compound, system, functional, remark, result
complex of NbH4Cl with SiH3Cl formed when NbH3Cl2 and SiH4 exchange ligands in the gas phase, singlet spin state, ωB97M-V//ωB97X-D3(BJ), not checked against measurements, enthalpy at 298 K with respect to the infinitely separated reactants 50.0 kJ/mol
ordinary bond between two C atoms close to where SiO2 meets the polar faces of 4H-SiC (interface model 4), "1.1 Å into the 4H-SiC from interface 1, the Si face, (0001), of 4H-SiC against SiO2, total charge 0, reaction: C-C + HCl → C-Cl + H-C", HISS, "one path at one site in one model; the climb out of an intermediate well exceeds this barrier; more than one step, with one saddle converged; not checked against measurements", "E_a,rev 0.25 eV"
*CF3CHO → *CF3CO + *H over Rh(100), -, harmonic transition-state theory on RPBE//rev-vdW-DF2, -, "log10 k_fwd (s⁻¹) at 200 °C 12.5; log10 k_fwd (s⁻¹) at 300 °C 12.6; log10 k_fwd (s⁻¹) at 400 °C 12.7; log10 k_b (s⁻¹ per site, unit coverages) at 300 °C 6.1; log10 of the reactive sticking probability at 300 °C -2.2"
hydroxylated (0001) surface of α-Al2O3 with a bridging OH density of 15.3 nm⁻², "reaction O-H* + Mn(iPr-amd)2 → O-Mn(iPr-amd)* + HiPr-amd (first ligand exchange; iPr-amd = N,N'-diisopropylacetamidinato), 1.37 nm² supercell", ωB97M-V//r2SCAN+rVV10, r2SCAN+rVV10 missed its lab check on barriers; crowded by its periodic images, "surface reaction barrier from the adsorbed reactant, E_act 0.35 eV; saddle-point energy relative to the separated reactants -1.29 eV; E_b,rev referenced to the adsorbed products 0.14 eV"